First-principles data

| crystal | space group | case | lab value | method | remark | magnetic moment per atom [μB/atom] |
|---|---|---|---|---|---|---|
| corundum-type V2O3 | R-3c | - | - | PBEsol+SOC | - | 0.5 |
| Tm₂O₂Se | No. 164 | - | - | DFT (r2SCAN) | - | 0.8 |
| K2MoOCl5 | I4mm | - | - | ωB97X | - | 0.1 |
| CrNb2CN2 | I4/mmm | - | - | HISS | - | 0.4 |
| RbKCu₂F₆ | No. 97 | at 4 GPa | - | DFT (r2SCAN) | doubtful | 0.0 |
| VPbO₂ | No. 166 | spins parallel | - | DFT (PBEsol) | - | 0.4 |
| NiCo₂Ir₂ZnGa₂ | No. 99 | - | - | BEEF-vdW | - | 0.3 |
| Co₄PdPt₃ | No. 187 | on the lattice of Co4Ni3Pd | - | DFT (PBEsol) | - | 1.0 |
| Hf₂TaVS₈ | No. 156 | on the lattice of Hf2TaZrS8 | - | DFT (r2SCAN) | doubtful | 0.1 |
| Ta₂Co₃NiSi₄ | No. 115 | on the lattice of Hf2Co3NiSi4 | - | DFT (LDA) | - | 0.1 |
| Zn₂NiO₃ | No. 164 | - | - | DFT (r2SCAN) | - | 0.3 |
| SnVS₄ | No. 164 | - | - | HISS | - | 0.2 |
| ReCoGe | No. 189 | - | - | DFT (LDA) | - | 0.0 |
| Fe | No. 225 | spins up-up-down-down | Fe (α, bcc): saturation moment per atom 2.2 μB (low temperature) | DFT (r2SCAN) | - | 0.0 |
| Ba₂MnNbO₆ | No. 225 | - | - | r2SCAN+SOC | not the ground state | 0.4 |
| MnAl₆Ge₂ | No. 189 | on the lattice of MnAl6Sn2 | - | DFT (PBEsol) | - | 0.1 |
| SrLaVO₄ | No. 107 | - | - | HISS | - | 0.3 |
| VTiSe₃Te | No. 6 | - | - | HSE06+D3(BJ) | - | 0.3 |
| TiCr2Pd9 | P4/mmm | - | - | optPBE-vdW | - | 0.5 |
| CaNiO₂ | No. 123 | - | - | DFT (r2SCAN) | - | 0.0 |
| Ba₂FeTaO₆ | No. 123 | on the lattice of Sr2FeTaO6 | - | mBEEF | doubtful: the k-mesh, or the interpolation on it, may be too coarse | 0.5 |
| Co₂AgNi₅ | No. 3 | - | - | MS-B86bl | - | 0.9 |
| LaMnSiN | No. 129 | -2.4% uniaxial strain along [001] | - | DFT (PBEsol) | - | 0.3 |
| Mo2CrN | P63/mmc | - | - | DFT (r2SCAN) | - | 0.7 |
| 1T-VTe₂ | - | - | - | r2SCAN+rVV10 | - | 0.4 |
| CrPt₇ | No. 225 | - | - | WC | - | 0.4 |
| La3Fe2N6 | I4/mmm | - | - | DFT (PBEsol) | - | 0.5 |
| FeSe | P63/mmc | - | - | HSEsol | - | 1.7 |
| MnFeGe₂ | No. 123 | on the lattice of MnFeSi2 | - | WC | - | 0.0 |
| UAs | No. 194 | started as wurtzite | - | r2SCAN+SOC | - | 1.4 |
| UPd₂Pb₂ | No. 139 | - | - | DFT (r2SCAN) | - | 0.0 |
| C30H16N9 | P-1 | - | - | rVV10 | - | 0.0 |